Sm2CrMoO8 (I-4m2), +3% uniaxial strain along [001] | PBEsol | V/N: 14.8 Å^3/atom
SrCuSe2 (Cmcm), -2.4% biaxial strain in the (001) plane | HSE06 | calculated VBM–CBM gap: 0.00 eV
Sc2TeS (R-3m) | r2SCAN | E_form: -1.71 eV atom⁻¹
Nb8CuNi3In12 (R-3m) | PET-OMat-S (machine-learned potential) | V/N: 18.7 Å^3/atom
YOH (F-43m), on the lattice of LaOH | PBEsol+U+SOC | hole conductivity effective mass (directional harmonic mean): 1.707 mₑ
Hf3B4 (Immm), at 15 gigapascals | r2SCAN | maximum first-shell bond length around hafnium: 2.681 Å | relative volume change: -5.894 %
chalcopyrite CdSnP2 (I-42d), +1% biaxial strain in the (100) plane | PBEsol | calculated Eg (direct): 0.344 eV; vs experimental value: unstrained CdSnP2 (chalcopyrite, I-42d): band gap = 1.17 eV (298 K, direct)
SrIrPd (Imma), in the unit cell of SrIrNi | PBEsol | density of states N(E) averaged over approximately EF ± 0.2 eV: 0.563 states/eV per atom | Voigt–Reuss–Hill shear modulus: 74.15 GPa | Hill-averaged Young's modulus: 197.5 GPa | Poisson's ratio (Voigt–Reuss–Hill average): 0.332 | aggregate compressional wave velocity VP: 4.890 km/s | polycrystalline transverse sound velocity: 2.454 km/s
MnNi6Ga (P4/mmm), -2.4% uniaxial strain along [001], other dimensions held | WC | density of states N(E) averaged over approximately EF ± 0.2 eV: 0.914 states/eV per atom | spin polarization near the Fermi level: -15.76 % | maximum local spin moment: 2.901 μ_B
InSb (indium antimonide) (Pmna), +1.5% uniaxial strain parallel to [001] | r2SCAN | maximum first-shell bond length around antimony: 3.206 Å | mean transverse normal strain: -0.317 %
ordered AlAs0.8Sb0.2 (I-4), +0.75% uniaxial strain parallel to [001] | PET-MAD-S 1.6 (machine-learned potential) | V/N: 24.2 Å^3/atom
Hf3AlAs (Cmcm) | r2SCAN | V/N: 20.8 Å^3/atom
Ca2VInAl2S8 (P-42m) | HSE06 | crystallographic density Dx: 2.854 g/cc | average nearest-neighbor distance ⟨dNN⟩: 2.384 Å | lattice parameter a: 7.233 Å | c-axis length: 6.187 Å | ⟨dNN⟩ (Ca site, 8-fold coordination): 3.042 Å
ordered Hf0.5Zr0.5O2 (Cmmm) | r2SCAN | incompressibility: 224 GPa
Al2B4SbPAs4 (Cm) | r²SCAN+rVV10 (remark: doubtful) | effective mass of electrons: 0.32 mₑ
IrGa (Pnma), on the lattice of IrSi | PBEsol | density of states N(E) averaged over approximately EF ± 0.4 eV: 0.603 states/eV per atom